Calculated properties

## BeF₂ (space group Fd3̄m, cubic)
DFT-r2SCAN results
mass density: 1.73 g cm⁻³
energy above the lowest-energy combination of other phases: 22 meV atom⁻¹
crystal binding energy relative to isolated atoms: 5.33 eV per atom
measured: cohesive energy 359.4 kcal/mol, or 5.195 eV per atom (β-cristobalite); BeF2 (amorphous, vitreous): density 2 g/cm³

## Mn₂Fe₂Se₅ (space group C2, monoclinic)
DFT-r2SCAN results
mass density: 4.64 g cm⁻³
energy above the lowest-energy combination of other phases: 46 meV atom⁻¹
crystal binding energy relative to isolated atoms: 3.75 eV per atom

## TiAuIn (space group P6₃/mmc, hexagonal)
DFT-r2SCAN results
mass density: 10.58 g cm⁻³
energy above the lowest-energy combination of other phases: 42 meV atom⁻¹
crystal binding energy relative to isolated atoms: 3.84 eV per atom
density of states at the Fermi level: 0.42 per eV per atom

## NiCrVO₅ (space group C2/c, monoclinic)
DFT-r2SCAN results
mass density: 4.33 g cm⁻³
energy above the lowest-energy combination of other phases: 45 meV atom⁻¹
crystal binding energy relative to isolated atoms: 5.53 eV per atom

## Mn₃O(CN₂)₂ (space group P3̄m1, trigonal)
DFT-r2SCAN results
mass density: 3.90 g cm⁻³
energy above the lowest-energy combination of other phases: 27 meV atom⁻¹
crystal binding energy relative to isolated atoms: 5.30 eV per atom

## Na₄Li₆Cr₅F₂₄ (space group P4̄, tetragonal)
r2SCAN+U results
mass density: 3.37 g cm⁻³
energy above the lowest-energy combination of other phases: 23 meV atom⁻¹

## La₈(CN₂)₁₁I₂ (space group C2/m, monoclinic)
r2SCAN+rVV10 results
mass density: 4.45 g cm⁻³
energy above the lowest-energy combination of other phases: 3 meV atom⁻¹
crystal binding energy relative to isolated atoms: 6.28 eV per atom

## RbAlO₂ (space group Fd3̄m, cubic)
r2SCAN+rVV10 results
mass density: 3.75 g cm⁻³
energy above the lowest-energy combination of other phases: 27 meV atom⁻¹
crystal binding energy relative to isolated atoms: 5.38 eV per atom

## KCu₂F₇ (space group Immm, orthorhombic)
DFT-r2SCAN results
mass density: 3.66 g cm⁻³
energy above the lowest-energy combination of other phases: 10 meV atom⁻¹
crystal binding energy relative to isolated atoms: 3.46 eV per atom

## Sr₂Mg(BO₃)₂ (space group C2/m, monoclinic)
DFT-r2SCAN results
mass density: 4.23 g cm⁻³
energy above the lowest-energy combination of other phases: -27 meV atom⁻¹
crystal binding energy relative to isolated atoms: 6.21 eV per atom

## Cs₂GeF₆ (space group Fm3̄m, cubic)
DFT-r2SCAN results
mass density: 4.15 g cm⁻³
energy above the lowest-energy combination of other phases: -65 meV atom⁻¹
crystal binding energy relative to isolated atoms: 4.19 eV per atom
measured: density 4.1 g/cm³ (298 K)

## Y₃PS₃ (space group R3c, rhombohedral)
DFT-r2SCAN results
mass density: 4.44 g cm⁻³
energy above the lowest-energy combination of other phases: 65 meV atom⁻¹
crystal binding energy relative to isolated atoms: 5.71 eV per atom